DFT results

[r2SCAN with HSE06 band edges] Sr3CaO4 [Cmmm, No. 65], Cl-for-O substitution, 4h site at (0.26, 0, 0.5): E(+/0) - E_VBM = 4.79 eV, E_CBM - E(+/0) = 0.02 eV
[HSE06] chalcopyrite magnesium silicon phosphide [I-42d, No. 122], O-for-P substitution: E(+/0) - E_VBM = 1.13 eV, E_CBM - E(+/0) = 0.87 eV, E(0/−) - E_VBM = 1.64 eV, E_CBM - E(0/−) = 0.36 eV
[DD-RSH-CAM] Ba3AlF9 [Pnma], Ti on Al's site: E(+/0) - E_VBM = 6.03 eV, E_CBM - E(+/0) = 6.72 eV, E(0/−) - E_VBM = 9.78 eV, E_CBM - E(0/−) = 2.97 eV, E(−/2−) - E_VBM = 11.30 eV, E_CBM - E(−/2−) = 1.45 eV
[r²SCAN] Co5Ga(110) [C2/m, No. 12], terminated by half a layer of Ga over Co: specific surface energy = 2.24 J/m²